With HSE06 on r2SCAN geometries, we obtain for an O atom (bonded to 2 In and 2 Ga; 3.33 Å from the defect) at an O vacancy holding one H (charge +1; as H on metal; the missing O was bonded to 2 In and 1 Zn; nearest metals Zn at 1.9 Å, In at 2.1 Å, In at 2.3 Å, Ga at 3.2 Å and Ga at 3.3 Å) in InGaZnO₄ quenched into the amorphous state at 270 K ps⁻¹ (remark: such values missed their lab check; a learned potential made the glass) a quadrupole coupling C_Q of ¹⁷O of 3.57 MHz.

With HSE06 on r2SCAN geometries, we obtain for an O atom (bonded to 1 Ga and 3 Zn; 3.15 Å from the defect) at interstitial H (charge -1; as a hydroxyl; nearest metals Zn at 2.5 Å, Zn at 2.7 Å, Zn at 2.8 Å, Ga at 2.9 Å and Ga at 3.0 Å) in amorphous gallium-zinc oxide (1:2 Ga:Zn) (remark: such values missed their lab check; a learned potential made the glass; it may ionize in a larger cell; metals trap two of the electrons, and in HSE06 such forms are almost never as stable as charge +1; the sign means little, as η is near 1) a quadrupole coupling C_Q of ¹⁷O of -1.80 MHz.